First-principles data

When the (100) face of Sc2Pt2Ga [Immm, No. 71] (8.5 Å slab) is calculated with HSE06, the DOS within ~0.2 eV of E_F is 0.534 states/eV per atom.
We ran LDA on the (010) face of Au3Sn2 [Fdd2, No. 43] (10.4 Å slab) and found that its DOS within ~0.2 eV of E_F is 0.369 states/eV per atom.